Simulation summary

According to HSE06+D3, As2Se3 (C2/m) (+2% uniaxial strain along [010], other dimensions held) has an average nearest-neighbor distance ⟨dNN⟩ of 2.461 Å, a shortest Se–X distance (X in the first shell) of 2.399 Å and a longest Se–X distance (X = first-shell neighbor) of 2.855 Å.

At the MS-PBEl level, TiNb₂Ir₄Al (R-3m, No. 166) shows an average DOS within approximately ±0.2 eV of the Fermi level of 0.713 states/eV per atom.